2×1-reconstructed (100) face of silicon with one hydrogen atom chemisorbed on every dimer atom, band of the C-C stretch of CH3 bonded to C (mixed with the C-C stretch of CH bonded to two C; the higher in wavenumber of 2 such; 2 modes per cell) at the reacting site after the step Si-H* + Ir(acac)3 → Si-Ir(acac)2* + Hacac, in-plane cell area of 1.2 nm² by rev-vdW-DF2 (remark: the product may have lower forms) -> mean length of the bonds involved in the stretch 1.505 Å
(101) surface of α-cristobalite SiO₂ with 4.9 Q³ silanols/nm², band of the O-H stretch of hydrogen-bonded OH bonded to Si (one mode per cell) at the reacting site after the step Hf-O-H* + TiCl4 → Hf-O-TiCl3* + HCl (earlier: HfCl4 binds at O-H and loses Cl as HCl, then H2O replaces the grafted group's Cl with OH, releasing HCl (three times)), in-plane cell area of 1.6 nm² by rev-vdW-DF2 (remark: the product may have lower forms) -> mean length of the bonds involved in the stretch 0.986 Å
β-phase Si₃N₄ (0001) surface with areal densities of 6.0 NH₂/nm² and 6.0 NH/nm², band of the Si-N stretch of NH2 bonded to Si (mixed with the motion of the slab's own bonds; 3 modes per cell) at the reacting site after the step N-H* + Hf(MeCp)2Me(OMe) → N-Hf(MeCp)2(OMe)* + CH4, in-plane cell area of 1.5 nm² by r2SCAN+rVV10 (remark: the product may have lower forms) -> mean length of the bonds involved in the stretch 1.723 Å, Cartesian spring constant between the bonded atoms along the internuclear axis 20.6 eV/Å², fraction of the band's vibrational character from the assigned motion 66 %
amorphous InGaZnO4 with 6.9 OH per nm², band of the Ga-O stretch of O bonded to Ga and Si (mixed with the Si-O stretch of O bonded to Ga and Si; 2 modes per cell) at the reacting site after the step O-H* + O-SiH2(NEt2)* → (O)2SiH2* + HNEt2 (earlier: SiH2(NEt2)2 binds at O-H and loses NEt2 as HNEt2), 1.2 nm² cell by r2SCAN+rVV10 (remark: one small patch, and a learned potential made the glass; the product may have lower forms) -> mean length of the bonds involved in the stretch 1.802 Å, Cartesian spring constant between the bonded atoms along the internuclear axis 17.2 eV/Å², fraction of the band's vibrational character from the assigned motion 65 %
bare Mo(110) surface, band of the Zn-C stretch of CH2 bonded to C and Zn (one mode per cell) at the reacting site after the step ZnEt2 → ZnEt* + Et*, in-plane cell area of 1.1 nm² by rev-vdW-DF2 (remark: the product may have lower forms) -> mean length of the bonds involved in the stretch 1.985 Å
hexagonal La₂O₃(0001) hydroxylated to 10.0 OH groups per nm², band of the O-H stretch of hydrogen-bonded OH bonded to Hf and two La (one mode per cell) at the reacting site before the step O-H* + O-HfCl3* → (O)2HfCl2* + HCl (earlier: HfCl4 binds at O-H and loses Cl as HCl), in-plane cell area of 1.2 nm² by DFT-PBEsol (remark: one of several forms of this termination) -> mean length of the bonds involved in the stretch 1.007 Å
hydroxylated m-HfO₂(1̄11) (2.3 terminal OH and 2.3 μ-OH per nm²), band of the O-H stretch of hydrogen-bonded OH bonded to two Hf (the higher in wavenumber of 2 such; one mode per cell) at the reacting site before the step O-H* + O-MoO2Cl* → (O)2MoO2* + HCl (earlier: MoO2Cl2 binds at O-H and loses Cl as HCl), in-plane cell area of 1.3 nm² by DFT-PBEsol (remark: other bonds also changed, which the equation doesn't show) -> mean length of the bonds involved in the stretch 0.983 Å
bare Ru(0001), band of the C-H stretch of CH bonded to two C and Ru (4 modes per cell) at the reacting site before the step C5H5* + H* → CpH (earlier: CpH dissociates at a bond to H), 1.0 nm² cell by rev-vdW-DF2 -> mean length of the bonds involved in the stretch 1.092 Å